LuCu₂ (#74), (001) single crystal, in-plane transport perpendicular to [100], fully diffuse surface scattering (p = 0) | r2SCAN + a Boltzmann size-effect model (remark: not checked against measurements; its bulk resistivity comes from a calculation that missed its lab check) | square-wire resistivity at 295 K (5 nm wide) 37.2 μΩ cm | square-wire resistivity at 295 K (10 nm wide) 29.5 μΩ cm | square-wire resistivity at 295 K (20 nm wide) 25.3 μΩ cm